{"compound": "TiRu2Sb", "space_group": "#123", "method": "WC", "mean density of states in a window of roughly ±0.2 eV centred on E_F [states/eV per atom]": 0.597, "average Fermi velocity [10⁵ m/s]": 3.298}
{"compound": "MoCu4Al3", "space_group": "P4/mmm", "system": "on the lattice of MoRu4Al3", "method": "DFT (LDA)", "mean density of states in a window of roughly ±0.2 eV centred on E_F [states/eV per atom]": 0.678, "spin polarization near E_F [%]": 7.45, "maximum spin magnetic moment on a single atom [Bohr magnetons]": 0.175}
{"compound": "TiV2WN4", "space_group": "#156", "system": "on the lattice of TiTa2WN4", "method": "SCAN+rVV10", "mean density of states in a window of roughly ±0.2 eV centred on E_F [states/eV per atom]": 0.279}
{"compound": "Cs2KCdF6", "space_group": "#12", "method": "DFT-PBEsol", "mean density of states in a window of roughly ±0.2 eV centred on E_F [states/eV per atom]": 0.923}
{"compound": "TeSe3", "space_group": "R-3c", "method": "DFT-r2SCAN", "remark": "doubtful", "mean density of states in a window of roughly ±0.2 eV centred on E_F [states/eV per atom]": 0.483}
{"compound": "B11 TiAg", "system": "+2.4% uniaxial strain along [110]", "method": "DFT-r2SCAN", "mean density of states in a window of roughly ±0.2 eV centred on E_F [states/eV per atom]": 0.382, "average Fermi velocity [10⁵ m/s]": 4.369, "strain energy per atom [meV/atom]": 2.038, "uniaxial stress (tension positive) [GPa]": 1.655}
{"compound": "Ca2Cu2Sn", "space_group": "#65", "system": "on the lattice of Y2Cu2Sn", "method": "HISS", "mean density of states in a window of roughly ±0.2 eV centred on E_F [states/eV per atom]": 0.403}
{"compound": "Mg2CuSi2", "space_group": "P4/mbm", "method": "DFT-r2SCAN", "mean density of states in a window of roughly ±0.2 eV centred on E_F [states/eV per atom]": 0.369}
{"compound": "TiSe2", "space_group": "R3m", "method": "r²SCAN+rVV10", "mean density of states in a window of roughly ±0.2 eV centred on E_F [states/eV per atom]": 0.471, "average Fermi velocity [10⁵ m/s]": 1.348}
{"compound": "NiAs-type titanium monoarsenide", "system": "at 6 GPa", "method": "DFT-HSE06", "mean density of states in a window of roughly ±0.2 eV centred on E_F [states/eV per atom]": 0.579, "average Fermi velocity [10⁵ m/s]": 3.311}
{"compound": "TaNi", "space_group": "P4/nmm", "method": "vdW-DF", "mean density of states in a window of roughly ±0.2 eV centred on E_F [states/eV per atom]": 0.580, "average Fermi velocity [10⁵ m/s]": 4.306}
{"compound": "RuTiAl", "space_group": "#107", "system": "+2.25% shear strain between [110] and [001]", "method": "TM", "mean density of states in a window of roughly ±0.2 eV centred on E_F [states/eV per atom]": 0.802, "average Fermi velocity [10⁵ m/s]": 2.065, "spin polarization near E_F [%]": -2.48, "maximum spin magnetic moment on a single atom [Bohr magnetons]": 0.462, "strain energy per atom [meV/atom]": 2.487, "shear stress τ [GPa]": 2.422}